Computed values

Task: estimate the DFT (r2SCAN) result for Zr2NiGa3 (space group Cm).
Answer: C44 89.9 GPa, C55 66.4 GPa, C66 89.4 GPa, C15 -2.2 GPa, C25 10.1 GPa and C35 7.3 GPa

Q: What does DFT (r2SCAN) give for Mn2RhPd (space group Cmmm)?
A: The PDOS(EF) of manganese 3d orbitals per eV per atom of Mn is 0.29, the PDOS(EF) of rhodium 4d orbitals per eV per atom of Rh is 0.90 and the PDOS(EF) of palladium 4d orbitals per eV per atom of Pd is 0.26.

Task: estimate the hybrid DFT (HSE06) result for NaPbBi (space group Cmc21).
Answer: theoretical band-gap energy 0.0 eV

Q: What does r²SCAN+rVV10 give for ordered Sn2Se2.5S0.5 (space group C2/m)?
A: The atomic volume is 27 Å3/atom.

Q: What does r²SCAN+rVV10 give for Ba7P3N (space group Cmcm)?
A: The total magnetic moment per atom is 0.2 μ_B/atom.

Task: estimate the DFT (r2SCAN) result for half-Heusler TaIrGe.
Answer: energy above the convex hull 0.0 meV atom⁻¹, cohesive energy 7.02 eV atom⁻¹, D_calc 13.82 g/cm³ and SOC-corrected formation energy -0.707 eV atom⁻¹

Q: What does DFT (r2SCAN) give for Ca3Ir4Si4 (space group Immm)?
A: The Drude plasma energy ħΩ_p is 3.59 eV, the root-mean-square Fermi velocity is 4.92 ×10⁵ m/s, the product of resistivity and mean free path is 20.5 ×10⁻¹⁶ Ω m², the minimum plasma energy ħω_p is 2.32 eV, the maximum plasma frequency is 4.97 eV and the best-axis ρλ is 12.4 ×10⁻¹⁶ Ω m².

Q: What does DFT (r2SCAN) give for K3TmF6 (space group P21/c)?
A: The effective mass of holes along c* is 15 m0 and the hole effective mass along the b axis is 29 m0.

Task: estimate the DFT (r2SCAN) result for BaYPt10 (space group Pmmm).
Answer: mean Ba Bader volume 22.2 Å3, mean Y Bader volume 15.1 Å3 and mean Pt Bader volume 18.7 Å3

Task: estimate the DFT (r2SCAN) result for BaErCuS3 (space group Cmcm).
Answer: CBM effective mass 0.58 m0

Q: What does DFT (r2SCAN) give for Sc3Hf3MnSb2 (space group P-62m)?
A: The Hf quadrupolar coupling constant CQ (absolute value) is 484 MHz, the position of the highest-frequency peak in the hafnium NQR spectrum is 99.8 MHz, the manganese electric field gradient (Vzz) is -0.93 ×10²¹ V/m², the manganese electric field gradient (EFG) asymmetry parameter is 0.00, the Mn quadrupolar coupling constant CQ (absolute value) is 7.38 MHz and the position of the highest-frequency peak in the manganese NQR spectrum is 2.22 MHz.

Q: What does DFT (r2SCAN) give for Zr4WZn3 (space group P4/mmm)?
A: The bulk modulus B is 121 GPa.

Task: estimate the r²SCAN+rVV10 result for SrLaBi (space group P4/nmm).
Answer: unscreened plasma energy of the conduction electrons 2.30 eV, lowest principal unscreened plasma frequency 0.70 eV, lowest volume plasmon energy Ep 11.09 eV, αs (opaque sample) 59 %, daylight transmission at 10 nm thickness 43 % and energy width ΔE of the hyperbolic window 0.07 eV

Task: estimate the hybrid DFT (HSE06) result for CrC3N3H6S6 (space group R-3).
Answer: theoretical band-gap energy 3.5 eV

Task: estimate the DFT (r2SCAN) result for TiNbVIr (space group F-43m).
Answer: Drude plasma energy ħΩ_p 5.02 eV, root-mean-square Fermi velocity 4.86 ×10⁵ m/s and product of resistivity and mean free path 10.2 ×10⁻¹⁶ Ω m²

Q: What does r²SCAN+rVV10 shifted to the HSE06 gap give for CsSmMgCl6 (space group P312) (remark: 4f levels left out)?
A: The direct optical absorption onset E_onset at 1 μm⁻¹ is 6.58 eV, the theoretical blueshift of the absorption onset from the bandgap is 0.06 eV, the direct optical absorption onset E_onset at 10 μm⁻¹ is 6.69 eV, the optical absorption coefficient for vertical transitions at a wavelength of 589 nm is 0.00 per μm and the ideal PCE at 0.5 μm absorber thickness (direct transitions only) is 0.0 %.

Q: What does DFT (r2SCAN) give for Y5Se2S5 (space group C2/m)?
A: The atomic volume is 24 Å3/atom.

Q: What does DFT (r2SCAN) give for SrRu2P2 (space group I4/mmm)?
A: The interband imaginary permittivity ε″ at 3 eV is 12 and the interband imaginary permittivity ε″ at 5 eV is 7.9.

Q: What does DFT (r2SCAN) give for monoclinic Ba2BiTaO6?
A: The mean Ba Bader volume is 23.3 Å3, the mean Bi Bader volume is 16.8 Å3, the mean Ta Bader volume is 9.0 Å3 and the mean O Bader volume is 14.2 Å3.

Task: estimate the DFT (r2SCAN) result for SnTaV3O12 (space group R3c).
Answer: mean Sn Bader volume 9.6 Å3, mean Ta Bader volume 9.1 Å3, mean V Bader volume 7.7 Å3 and mean O Bader volume 17.5 Å3

Task: estimate the DFT (r2SCAN) result for Hf3TaC4 (space group Cmmm).
Answer: L* value 67, CIELAB red-green coordinate a* -4, CIE b* -2 and chroma (C*ab) 4

Q: What does DFT (r2SCAN) give for Rb3CaCu2F9 (space group P-3m1)?
A: The local magnetic moment on Cu is 0.77 μ_B.

Task: estimate the DFT (r2SCAN) result for Sr10Mg5W4MoO30 (space group P-1).
Answer: number of electrons in occupied 5d states per W atom 3.1, band center ε_5d − E_VBM of occupied W states -4.17 eV, number of electrons in occupied 4d states per Mo atom 3.3, band center ε_4d − E_VBM of occupied Mo states -4.18 eV, number of electrons in occupied 2p states per O atom 5.1 and band center ε_2p − E_VBM of occupied O states -2.05 eV

Q: What does hybrid DFT (HSE06) give for CsZn2CrBr8 (space group R-3)?
A: The theoretical band-gap energy is 2.4 eV.

Q: What does DFT (r2SCAN) give for ScAg3Zn2 (space group P63/mmc)?
A: The Drude plasma energy ħΩ_p is 5.66 eV, the root-mean-square Fermi velocity is 6.76 ×10⁵ m/s, the product of resistivity and mean free path is 10.6 ×10⁻¹⁶ Ω m², the minimum plasma energy ħω_p is 5.41 eV, the maximum plasma frequency is 6.13 eV and the best-axis ρλ is 9.59 ×10⁻¹⁶ Ω m².

Task: estimate the DFT (r2SCAN) result for Y2Ag2In (space group P4/mbm).
Answer: real part of the relative permittivity at 633 nm -3.8 and imaginary relative permittivity (2nk) at 633 nm 15

Task: estimate the DFT (r2SCAN) result for BaTa2O3(PO4)2 (space group R-3m).
Answer: number of electrons in occupied 5p states per Ba atom 6.0, band center ε_5p − E_VBM of occupied Ba states -10.47 eV, number of electrons in occupied 5d states per Ta atom 2.3, band center ε_5d − E_VBM of occupied Ta states -4.19 eV, number of electrons in occupied 3p states per P atom 1.0 and band center ε_3p − E_VBM of occupied P states -5.09 eV

Task: estimate the DFT (r2SCAN) result for Nb3Mo2Ir (space group Cmmm).
Answer: theoretical band-gap energy 0.0 eV

Q: What does r²SCAN+U give for Mn3Fe(PO4)4 (space group Pm)?
A: The hole effective mass along the b axis is 0.60 m0, the hole effective mass along [101] is 20 m0 and the hole effective mass at 26° from the a axis is 31 m0.

Q: What does r²SCAN+rVV10 give for NaMgIn2Cl5 (space group Cmc21)?
A: The Mg quadrupolar coupling constant CQ (absolute value) is 2.02 MHz and the position of the highest-frequency peak in the magnesium NQR spectrum is 0.600 MHz.

Q: What does DFT (r2SCAN) give for Ta2NbRu (space group Fm-3m)?
A: The unscreened plasma energy of the conduction electrons is 5.77 eV, the lowest volume plasmon energy Ep is 11.26 eV, the plasmonic figure of merit −ε′/ε″ at 633 nm is 0.22, the αs (opaque sample) is 34 %, the daylight transmission at 10 nm thickness is 17 % and the average interband dielectric loss factor ε″ over the 800–2500 nm band is 58.

Q: What does DFT (r2SCAN) give for Hf4Al3 (space group P6/mmm)?
A: The unscreened plasma energy of the conduction electrons is 3.50 eV, the lowest principal unscreened plasma frequency is 2.71 eV, the lowest volume plasmon energy Ep is 16.10 eV, the plasmonic figure of merit −ε′/ε″ at 633 nm is 0.16, the αs (opaque sample) is 38 % and the daylight transmission at 10 nm thickness is 18 %.